Calculated properties

Q: What does r2SCAN+rVV10 give for Ta10CoIr (space group C2/m)?
A: The calculated bandgap is 0.00 eV.

Task: estimate the DFT-HSE06 result for BaMnGa2Ge (space group P4/mmm) (+2.4% biaxial strain in the (100) plane, other dimensions held).
Answer: calculated bandgap 0.00 eV

Q: What does DFT-r2SCAN give for O6STe (space group R-3, rhombohedral)?
A: The calculated bandgap is 1.96 eV.

Task: estimate the optB86b-vdW result for AlTaZn (space group P4/nmm, tetragonal) (in the TaAuAl lattice).
Answer: calculated bandgap 0.00 eV